DFT results

* intermetallic ScTiPd₃Au₄ in Cm: PET-MAD-S 1.6 (machine-learned potential) isotropic shear modulus μ (Hill approximation) 45.23 GPa, polycrystalline Young's modulus (Hill) 121.8 GPa, maximum zone-centre phonon frequency ω_max of the modelled cell 217.1 cm-1, energy of mixing ΔE_mix (reference states: Sc₂Pd₃Au₄ and Ti₂Pd₃Au₄, both in space group C2/m) 0.697 meV per atom, Poisson's ratio (Hill) 0.346, longitudinal wave speed cL in a polycrystal 3.783 km s⁻¹